| Formula | Symmetry | System | Method | Remark | Result |
|---|---|---|---|---|---|
| WCr10 | C2/m | +0.5% biaxial strain in the (010) plane | PBEsol | - | volume 11.7 Å³ per atom |
| BaCrS2 | P4/nmm | spins up-down-up-down | mBEEF | - | net moment 0.00 μB per atom |
| Ag2HgSnS3Se | Pm | - | PBEsol | doubtful | refractive index at 589 nm 2.621 |
| AlYZn2 | Fm-3m | - | HSE06 | - | energy of formation -0.32 eV per atom |
| hcp Hf | P6_3/mmc | - | LDA | - | lowest optical phonon at the zone centre (negative if imaginary) 74.81 cm⁻¹ |
| SnPd4In | Cmmm | - | OFR2 | - | energy of formation -0.44 eV per atom |
| Ba2CaMgCd2Bi2As2 | Cm | - | r2SCAN | - | volume 30.7 Å³ per atom |
| RbNaMnH6 | F-43m | - | rSCAN | - | mean electron mass 2.04 electron masses |
| CsSrBi | P4/nmm | at 3 GPa | HLE16 | - | mean electron mass 0.26 electron masses |
| FeCoSi | Pnma | - | PBEsol | doubtful: the run may have ended in a false, metastable or unconverged electronic or spin state | volume 10.5 Å³ per atom |
| Ti2W5 | C2/m | - | PBEsol | - | volume 15.6 Å³ per atom |
| CaCuO2 | P2_1/m | at 4 GPa | r2SCAN | - | longest distance from Cu to its first shell of neighbours 1.863 Å; change in volume -4.456 % |
| GaAsAl4N2P4 | Cm | - | PBEsol | - | lowest optical phonon at the zone centre (negative if imaginary) 74.38 cm⁻¹ |
| MgZrCo2 | Fm-3m | +3% biaxial strain in the (110) plane | PET-OMat-S (machine-learned potential) | - | energy relative to the unstrained cell 17.56 meV/atom; mean in-plane stress, positive in tension 5.976 GPa |
| Mg2Y3Al | P-3m1 | - | vdW-DF-cx | - | density of states within about 0.2 eV of the Fermi level 0.965 states/eV per atom |
| Rb2Sc2Bi2Te | I4/mmm | on the lattice of Rb2Sc2Bi2Se | optPBE-vdW | - | density of states within about 0.2 eV of the Fermi level 0.238 states/eV per atom |
| TiTa2NbS8 | P2/m | - | r²SCAN+D3(BJ) | - | energy of formation -1.35 eV per atom |
| AgMnSe2 | R3m | - | BLYP | doubtful: it includes the strain energy of another functional's geometry | energy of formation -0.24 eV per atom |
| Ta2Co2Al | P4/mbm | - | MACE-MPA-0 (machine-learned potential) | - | energy of formation -0.30 eV per atom |
| Fe2MnPd | Fm-3m | at 20 GPa | PBEsol | - | mean Fermi velocity 1.789 10⁵ m/s; largest spin moment on one atom 2.380 μB |
| VOBr2 | Immm | no spin | LDA | - | density of states within about 0.4 eV of the Fermi level 0.626 states/eV per atom |
| MgZr6Al | Amm2 | - | PET-OMAD-S (machine-learned potential) | - | shear modulus (Hill average) 37.21 GPa; Young's modulus (Hill average) 97.23 GPa; highest zone-centre vibration of the computed cell 294.0 cm⁻¹; energy relative to the P4/mmm order -0.228 meV/atom; Poisson's ratio (Hill average) 0.306; longitudinal speed of sound in a polycrystal 4.739 km/s |
| MnGaGe | P4/nmm | +3.6% biaxial strain in the (001) plane | PBEsol | - | energy relative to the unstrained cell 27.54 meV/atom; mean in-plane stress, positive in tension 7.635 GPa |
| MnFeSi2 | P4/mmm | - | WC | doubtful: it includes the strain energy of another functional's geometry | energy of formation -0.49 eV per atom |
| CsNa2TaSe3O | Cm | - | HSE06 | - | density 4.259 g/cm³; mean distance to the nearest neighbour 2.364 Å; lattice constant a 9.401 Å; lattice constant b 10.40 Å; lattice constant c 6.119 Å; β of the conventional cell 127.0 ° |
| Nb2Zr2Se7Te | Pm | - | rev-vdW-DF2 | - | density of states within about 0.4 eV of the Fermi level 0.489 states/eV per atom |
| RuCu4Ni4 | I4/mmm | - | r2SCAN | - | energy of formation 0.13 eV per atom |
| Mg3LiHg2 | P4/mmm | - | r2SCAN | - | volume 20.1 Å³ per atom |
| gamma′-TiCo3 | - | +2.4% uniaxial strain along [111] | LDA | - | computed band gap 0.00 eV |
| Fe2Sb3 | R-3c | -0.75% biaxial strain in the (0001) plane | SevenNet-0 (machine-learned potential) | doubtful: it relaxed to a cell whose proportions differ from the given one's by over 8% | energy relative to the unstrained cell 0.439 meV/atom; mean in-plane stress, positive in tension -0.441 GPa |
| SnIn2GeP4 | Fmm2 | - | WC | - | density of states within about 0.2 eV of the Fermi level 0.124 states/eV per atom |
| NaLuTe2 | R-3m | - | PBEsol | - | computed band gap 1.05 eV |